When Fe2 Ru1 Si1 (F-43m, No. 216) is calculated with DFT (r2SCAN), the density is 8.36 g/cm3, the formation energy ΔEcp relative to the most competing phases is 26 meV/atom, the crystal binding energy relative to isolated atoms is 5.39 eV/atom and the density of states at the Fermi level is 0.47 per eV per atom. We ran DFT (PBE) on SiO2 (Imm2) and found that its density is 1.45 g/cm3, its formation energy ΔEcp relative to the most competing phases is 54 meV/atom and its crystal binding energy relative to isolated atoms is 6.33 eV/atom. In experiments on SiO2 (hexagonal quartz-like), the density is 2.65 g/cm³. In experiments on SiO2 (phase not stated), the cohesive energy is 424 kcal/mol. When Mg1 Sn1 Sr1 (Pnma, No. 62) is calculated with DFT (PBE), the density is 4.25 g/cm3, the crystal binding energy relative to isolated atoms is 2.66 eV/atom and the density of states at the Fermi level is 0.09 per eV per atom. We ran DFT (r2SCAN) on Ca1 Mn2 O6 Y1 (P21/m, No. 11) and found that its density is 5.19 g/cm3, its formation energy ΔEcp relative to the most competing phases is -13 meV/atom, its crystal binding energy relative to isolated atoms is 5.82 eV/atom and its density of states at the Fermi level is 0.15 per eV per atom. We ran DFT (r2SCAN) on Hg1 Pt1 Y1 (P-62m, No. 189) and found that its density is 12.47 g/cm3, its formation energy ΔEcp relative to the most competing phases is -28 meV/atom, its crystal binding energy relative to isolated atoms is 4.35 eV/atom and its density of states at the Fermi level is 0.82 per eV per atom. When Cs2Co2O5 (Cccm) is calculated with DFT (r2SCAN), the density is 4.19 g/cm3, the formation energy ΔEcp relative to the most competing phases is 91 meV/atom and the crystal binding energy relative to isolated atoms is 4.09 eV/atom. We ran DFT (r2SCAN) on PbMgCdO4 (Cmc21) and found that its density is 7.98 g/cm3, its formation energy ΔEcp relative to the most competing phases is 60 meV/atom and its crystal binding energy relative to isolated atoms is 4.02 eV/atom. When As3 Ti2 Zr3 (P63/mcm, No. 193) is calculated with DFT (r2SCAN), the density is 6.90 g/cm3, the formation energy ΔEcp relative to the most competing phases is 97 meV/atom, the crystal binding energy relative to isolated atoms is 5.44 eV/atom and the density of states at the Fermi level is 0.96 per eV per atom. We ran DFT (PBE) on Al1 Fe1 Na2 O4 (Pc, No. 7) and found that its density is 2.98 g/cm3, its formation energy ΔEcp relative to the most competing phases is 61 meV/atom and its crystal binding energy relative to isolated atoms is 4.86 eV/atom. When Co2 Gd5 Ti1 (I4/mcm, No. 140) is calculated with DFT (PBE), the density is 7.93 g/cm3, the formation energy ΔEcp relative to the most competing phases is 214 meV/atom, the crystal binding energy relative to isolated atoms is 4.17 eV/atom and the density of states at the Fermi level is 1.38 per eV per atom. When Ga2 Rh1 Ru1 Y2 (Pmn21, No. 31) is calculated with DFT (PBE), the density is 7.48 g/cm3, the formation energy ΔEcp relative to the most competing phases is -27 meV/atom, the crystal binding energy relative to isolated atoms is 5.07 eV/atom and the density of states at the Fermi level is 0.77 per eV per atom. We ran DFT (r2SCAN) on Ca1 In1 Ir3 Np1 (P-3m1, No. 164) and found that its density is 13.92 g/cm3, its crystal binding energy relative to isolated atoms is 5.56 eV/atom and its density of states at the Fermi level is 0.868 per eV per atom. We ran DFT (r2SCAN) on Ni1 Si1 U1 (Pnma, No. 62) and found that its density is 11.44 g/cm3, its formation energy ΔEcp relative to the most competing phases is 52 meV/atom and its density of states at the Fermi level is 0.76 per eV per atom. We ran DFT (PBE) on B6 Gd2 Os1 (Pmma, No. 51) and found that its density is 9.58 g/cm3, its formation energy ΔEcp relative to the most competing phases is -10 meV/atom, its crystal binding energy relative to isolated atoms is 6.50 eV/atom and its density of states at the Fermi level is 0.07 per eV per atom. We ran r2SCAN+rVV10 on Cd1 Cl1 O2 Tl1 (R-3m, No. 166) and found that its density is 7.04 g/cm3, its formation energy ΔEcp relative to the most competing phases is 73 meV/atom and its crystal binding energy relative to isolated atoms is 3.15 eV/atom. We ran DFT (r2SCAN) on B6 Fe2 La5 (R-3m, No. 166) and found that its density is 6.38 g/cm3, its formation energy ΔEcp relative to the most competing phases is 21 meV/atom, its crystal binding energy relative to isolated atoms is 5.43 eV/atom and its density of states at the Fermi level is 0.44 per eV per atom.